First-principles data

- amorphous Al₂O₃ film surface with an areal OH density of 7.2/nm², full inhibitor layer of pinacolborane (bound by HBpin + H* → BC6H12O2* + H2), lateral cell area 1.11 nm², 2.7 molecules per square nanometre: optB88-vdW//r2SCAN+rVV10 (remark: r2SCAN+rVV10 missed its lab check on layers' densities and losses; one patch of a glass that a learned potential made; the slab has a lower form) average reaction energy per molecule -1.82 eV, ΔE for re-adding the most weakly bound molecule to the layer -1.67 eV